Computed values

Calculations on YGaN2 in Pmc21 (on the lattice of InGaN2) with PBEsol yield a conduction-band effective mass of 0.28 m_e. With r2SCAN, we obtain for Cu3TeS3Cl in R3m (remark: doubtful) a conduction-band effective mass of 0.70 m_e. Calculations on CuBiCl4 in C2/m with PBE yield a conduction-band effective mass of 0.70 m_e. Calculations on LiGaO2 in P41212 (same cell size and shape as LiAlO2) with PBEsol yield a conduction-band effective mass of 0.41 m_e. Calculations on SiO2 in Cc with rev-vdW-DF2 yield a conduction-band effective mass of 0.53 m_e. In experiments on SiO2 (amorphous), the electron mass is 0.5 m_e (film, tunnelling effective mass, thermally grown thin oxide, Fowler-Nordheim tunnelling). With AM05, we obtain for ordered SnGe0.5Si0.5O3 in R3 a conduction-band effective mass of 0.87 m_e. With vdW-DF-cx, we obtain for GaSBr in Pmmn a conduction-band effective mass of 0.56 m_e. Calculations on ordered Sc0.5In0.5N in P3m1 with PW91 yield a conduction-band effective mass of 0.20 m_e. Calculations on PbSi5C6 in P3m1 with r2SCAN yield a conduction-band effective mass of 0.40 m_e. With optB88-vdW, we obtain for ordered Sn0.5Ge0.5S0.5Se0.5 in Pmc21 ((001) in-plane biaxial strain of -1%) a conduction-band effective mass of 0.29 m_e. With PBE, we obtain for GeSi7C8 in Pm (on the lattice of SnSi7C8) (remark: doubtful) a conduction-band effective mass of 0.36 m_e. With r2SCAN+rVV10, we obtain for Zr2BiAs3S12 in Pm (remark: doubtful) a conduction-band effective mass of 1.02 m_e. Calculations on CdSnSi2O7 in C2 ((001) in-plane biaxial strain of -1.5%) with PBEsol yield a conduction-band effective mass of 0.36 m_e. Calculations on SnZnS2 in P-6m2 with LDA yield a conduction-band effective mass of 0.64 m_e. With PBE+SOC, we obtain for GeTeO4 in Cmmm (under 5 GPa) a conduction-band effective mass of 0.83 m_e. Calculations on ordered W0.5Mo0.5S2 in R3m (+2.4% (0001) biaxial strain, out-of-plane dimension fixed) with LDA yield a conduction-band effective mass of 0.60 m_e.